Calculated properties

*Ru(C2H5)F4 → *Ru(C2H4)F4 + *H over Ru(0001) | rev-vdW-DF2 | C-H distance in the transition state (breaking bond): 1.60 Å | magnitude of the transition state's imaginary frequency (rigid slab): 918 cm-1 | net Bader charge on the adsorbate in the transition state: -1.41 e | zero-point correction to the forward barrier: -0.16 eV